HSE06 (partly with r²SCAN force constants) + T-matrix and Boltzmann transport run on diamond (carbon), Ar interstitial defect (Ar_{i}), neutral, 1e20 defects/cm³ (remark: the same calculation in r2SCAN missed its lab check; from a small supercell, whose images affect the defect strongly) finished: ⟨τph-def⁻¹⟩ at 4 THz (IFC perturbation only) = 0.098 ns⁻¹, ⟨τph-def⁻¹⟩ at 6 THz (IFC perturbation only) = 0.55 ns⁻¹, ⟨τph-def⁻¹⟩ at 8 THz (IFC perturbation only) = 2.7 ns⁻¹, ⟨τph-def⁻¹⟩ at 12 THz (IFC perturbation only) = 22 ns⁻¹, ⟨τph-def⁻¹⟩ at 16 THz (IFC perturbation only) = 89 ns⁻¹, ⟨τph-def⁻¹⟩ at 24 THz (IFC perturbation only) = 130 ns⁻¹
r²SCAN + T-matrix and Boltzmann transport run on tetragonal rutile stannic oxide, Fe dopant on a Sn site (Fe_{Sn}), charge -1, 5 unpaired electrons, no free-carrier scattering, 1e20 defects/cm³ (remark: this method missed its lab check on dopants that give free carriers; the defect's scattering is probably a little low; leaves out scattering by the defect's spin or reorientation) finished: ⟨τph-def⁻¹⟩ at 1.5 THz (IFC perturbation only) = 0.15 ns⁻¹, ⟨τph-def⁻¹⟩ at 2 THz (IFC perturbation only) = 0.58 ns⁻¹, ⟨τph-def⁻¹⟩ at 3 THz (IFC perturbation only) = 18 ns⁻¹, ⟨τph-def⁻¹⟩ at 4 THz (IFC perturbation only) = 36 ns⁻¹, ⟨τph-def⁻¹⟩ at 6 THz (IFC perturbation only) = 28 ns⁻¹, ⟨τph-def⁻¹⟩ at 8 THz (IFC perturbation only) = 41 ns⁻¹
r²SCAN + T-matrix and Boltzmann transport run on β-gallia (C2/m, #12), vanadium dopant on a Ga site, octahedral Ga site, charge +2, no free-carrier scattering, 1e20 defects/cm³ (remark: this method missed its lab check on dopants that give free carriers; the defect's scattering is probably a little low; the change in the bonds probably reaches beyond the atoms calculated) finished: ⟨τph-def⁻¹⟩ at 1.5 THz (IFC perturbation only) = 4.8 ns⁻¹, ⟨τph-def⁻¹⟩ at 2 THz (IFC perturbation only) = 23 ns⁻¹, ⟨τph-def⁻¹⟩ at 3 THz (IFC perturbation only) = 110 ns⁻¹, ⟨τph-def⁻¹⟩ at 4 THz (IFC perturbation only) = 85 ns⁻¹, ⟨τph-def⁻¹⟩ at 6 THz (IFC perturbation only) = 70 ns⁻¹
HSE06 (partly with r²SCAN force constants) + T-matrix and Boltzmann transport run on 3C-silicon carbide, W dopant on a Si site (W_{Si}), neutral, 2 unpaired electrons, 1e20 defects/cm³ (remark: the same calculation in r2SCAN missed its lab check; leaves out scattering by the defect's spin or reorientation; from a small supercell, whose images affect the defect strongly) finished: ⟨τph-def⁻¹⟩ at 2 THz (IFC perturbation only) = 0.11 ns⁻¹, ⟨τph-def⁻¹⟩ at 3 THz (IFC perturbation only) = 0.62 ns⁻¹, ⟨τph-def⁻¹⟩ at 4 THz (IFC perturbation only) = 2.5 ns⁻¹, ⟨τph-def⁻¹⟩ at 6 THz (IFC perturbation only) = 99 ns⁻¹, ⟨τph-def⁻¹⟩ at 8 THz (IFC perturbation only) = 120 ns⁻¹, ⟨τph-def⁻¹⟩ at 12 THz (IFC perturbation only) = 54 ns⁻¹
HSE06 (partly with r²SCAN force constants) + T-matrix and Boltzmann transport run on c-boron nitride, Mg interstitial defect (Mg_{i}), neutral, 1e20 defects/cm³ (remark: the same calculation in r2SCAN missed its lab check; from a small supercell, whose images affect the defect strongly) finished: ⟨τph-def⁻¹⟩ at 3 THz (IFC perturbation only) = 1.2 ns⁻¹, ⟨τph-def⁻¹⟩ at 4 THz (IFC perturbation only) = 4.4 ns⁻¹, ⟨τph-def⁻¹⟩ at 6 THz (IFC perturbation only) = 32 ns⁻¹, ⟨τph-def⁻¹⟩ at 8 THz (IFC perturbation only) = 160 ns⁻¹, ⟨τph-def⁻¹⟩ at 12 THz (IFC perturbation only) = 260 ns⁻¹, ⟨τph-def⁻¹⟩ at 16 THz (IFC perturbation only) = 240 ns⁻¹
r²SCAN + T-matrix and Boltzmann transport run on bixbyite indium sesquioxide, Pt dopant on an In site (Pt_{In}), S6-symmetric In site, charge +2, 1 unpaired electron, no free-carrier scattering, 1e20 defects/cm³ (remark: this method missed its lab check on dopants that give free carriers; the defect's scattering is probably a little low; leaves out scattering by the defect's spin or reorientation; sensitive to a small gap between the defect's levels) finished: ⟨τph-def⁻¹⟩ at 0.5 THz (IFC perturbation only) = 0.032 ns⁻¹, ⟨τph-def⁻¹⟩ at 1 THz (IFC perturbation only) = 0.41 ns⁻¹, ⟨τph-def⁻¹⟩ at 1.5 THz (IFC perturbation only) = 1.7 ns⁻¹, ⟨τph-def⁻¹⟩ at 2 THz (IFC perturbation only) = 5.1 ns⁻¹, ⟨τph-def⁻¹⟩ at 3 THz (IFC perturbation only) = 29 ns⁻¹, ⟨τph-def⁻¹⟩ at 4 THz (IFC perturbation only) = 52 ns⁻¹
PBEsol (partly with r²SCAN force constants) + T-matrix and Boltzmann transport run on ZnInGaO4 (R3m), Mn on Ga's site, ordered model, neutral, 4 unpaired electrons, 1e20 defects/cm³ (remark: the same calculation in r2SCAN missed its lab check; leaves out scattering by the defect's spin or reorientation; the real, disordered material conducts heat much less well) finished: ⟨τph-def⁻¹⟩ at 0.5 THz (IFC perturbation only) = 0.0032 ns⁻¹, ⟨τph-def⁻¹⟩ at 1 THz (IFC perturbation only) = 0.048 ns⁻¹, ⟨τph-def⁻¹⟩ at 1.5 THz (IFC perturbation only) = 0.28 ns⁻¹, ⟨τph-def⁻¹⟩ at 2 THz (IFC perturbation only) = 1.2 ns⁻¹, ⟨τph-def⁻¹⟩ at 3 THz (IFC perturbation only) = 18 ns⁻¹, ⟨τph-def⁻¹⟩ at 4 THz (IFC perturbation only) = 13 ns⁻¹
PBEsol (partly with r²SCAN force constants) + T-matrix and Boltzmann transport run on wurtzite ZnO (P63mc), Sr on Zn's site, neutral, 1e20 defects/cm³ (remark: the same calculation in r2SCAN missed its lab check; the longest shear waves are probably too slow) finished: ⟨τph-def⁻¹⟩ at 0.5 THz (IFC perturbation only) = 0.10 ns⁻¹, ⟨τph-def⁻¹⟩ at 1 THz (IFC perturbation only) = 1.7 ns⁻¹